Simulation summary

hexagonal LaNi$_3$Cu$_2$ (No. 191), (0001) in-plane biaxial strain of +2.4%
functional: PET-OMat-S (machine-learned potential)
lowest Γ-point phonon frequency excluding acoustic modes (imaginary reported as negative): 52.70 cm⁻¹

orthorhombic TaMoRhPt (No. 47)
functional: PET-OMat-S (machine-learned potential)
lowest Γ-point phonon frequency excluding acoustic modes (imaginary reported as negative): 100.9 cm⁻¹

Ca2AuO2Br (R-3m)
functional: HSE06
lowest Γ-point phonon frequency excluding acoustic modes (imaginary reported as negative): 68.55 cm⁻¹

trigonal SiC (No. 156), -1.5% [11$\bar{2}$0] uniaxial strain
functional: HSE06
lowest Γ-point phonon frequency excluding acoustic modes (imaginary reported as negative): 169.5 cm⁻¹

orthorhombic ordered Sn$_{0.6}$Si$_{0.4}$ (No. 44), -0.5% [010] uniaxial strain
functional: SevenNet-l3i5 (machine-learned potential)
lowest Γ-point phonon frequency excluding acoustic modes (imaginary reported as negative): 34.37 cm⁻¹

K2Na2ZrS3Se (Cm)
functional: PET-OMat-S (machine-learned potential)
lowest Γ-point phonon frequency excluding acoustic modes (imaginary reported as negative): 54.11 cm⁻¹

orthorhombic Ti$_2$VSi$_3$ (No. 38)
functional: HSE06
lowest Γ-point phonon frequency excluding acoustic modes (imaginary reported as negative): 172.3 cm⁻¹

hexagonal LuInS$_2$ (No. 194)
functional: r²SCAN
lowest Γ-point phonon frequency excluding acoustic modes (imaginary reported as negative): 31.44 cm⁻¹

triclinic GaCl$_3$ (No. 2)
functional: SevenNet-0+D3(BJ) (machine-learned potential)
lowest Γ-point phonon frequency excluding acoustic modes (imaginary reported as negative): 36.57 cm⁻¹

Ca2RhNiGe2 (P-4m2)
functional: HSE06
lowest Γ-point phonon frequency excluding acoustic modes (imaginary reported as negative): 108.4 cm⁻¹

CuSiO3 (Pmma), -3% uniaxial strain along [010]
functional: r2SCAN+D3(BJ)
remark: not the ground state
lowest Γ-point phonon frequency excluding acoustic modes (imaginary reported as negative): 48.05 cm⁻¹

orthorhombic Se (No. 67)
functional: HSE06+D3
lowest Γ-point phonon frequency excluding acoustic modes (imaginary reported as negative): -48.90 cm⁻¹

tetragonal MgSc$_2$Pd$_3$ (No. 123), +2.4% [110] uniaxial strain
functional: PET-OMat-S (machine-learned potential)
lowest Γ-point phonon frequency excluding acoustic modes (imaginary reported as negative): 74.61 cm⁻¹

cubic LiHfIrGe (No. 216)
functional: PET-MAD-S 1.6+D3(BJ) (machine-learned potential)
lowest Γ-point phonon frequency excluding acoustic modes (imaginary reported as negative): 152.3 cm⁻¹
mean κ$_{lat}$ (T = 300 K): 5.164 W/mK
average κ$_L$ at room temperature (isotopically pure): 5.258 W/mK

orthorhombic Sr$_2$ZnGa$_3$ (No. 25)
functional: PBEsol
remark: doubtful: it relaxed to a cell whose proportions differ from the given one's by over 8%
lowest Γ-point phonon frequency excluding acoustic modes (imaginary reported as negative): 76.95 cm⁻¹
electron-phonon coupling parameter: 0.486
electron MFP at room temperature: 4.675 nm

orthorhombic ordered CsLi$_2$P$_{0.5}$Sb$_{0.5}$ (No. 25)
functional: HSE06
lowest Γ-point phonon frequency excluding acoustic modes (imaginary reported as negative): 27.62 cm⁻¹

monoclinic BiBr$_3$ (No. 12), +1% (001) biaxial strain, out-of-plane dimension fixed
functional: r2SCAN+rVV10
lowest Γ-point phonon frequency excluding acoustic modes (imaginary reported as negative): 33.19 cm⁻¹

hexagonal CsY$_2$TlSe$_4$ (No. 187)
functional: r²SCAN
lowest Γ-point phonon frequency excluding acoustic modes (imaginary reported as negative): 35.52 cm⁻¹
average ε$_∞$: 5.929
isotropically averaged refractive index n(λ → ∞): 2.435
n$_e$ − n$_o$: -0.075

rhombohedral Sc$_2$ZnO$_4$ (No. 160), at 12 gigapascals
functional: PBEsol
lowest Γ-point phonon frequency excluding acoustic modes (imaginary reported as negative): 87.25 cm⁻¹

half-Heusler LiZnAs (No. 216), at 6 gigapascals
functional: PBEsol
lowest Γ-point phonon frequency excluding acoustic modes (imaginary reported as negative): 211.0 cm⁻¹
n$_e$ − n$_o$: 0.000

BaCuP (P-6m2)
functional: vdW-DF2
lowest Γ-point phonon frequency excluding acoustic modes (imaginary reported as negative): 93.73 cm⁻¹

orthorhombic Ta$_2$AlCo$_5$ (No. 21), ε = +2.4% along [100], all other strain components zero
functional: MACE-MPA-0 (machine-learned potential)
lowest Γ-point phonon frequency excluding acoustic modes (imaginary reported as negative): 68.60 cm⁻¹

trigonal Sn$_4$TiS$_4$Se$_6$ (No. 156)
functional: rVV10
lowest Γ-point phonon frequency excluding acoustic modes (imaginary reported as negative): -51.95 cm⁻¹

orthorhombic PtNiGeSi (No. 25), at 2.5 gigapascals
functional: HSE06
lowest Γ-point phonon frequency excluding acoustic modes (imaginary reported as negative): 129.5 cm⁻¹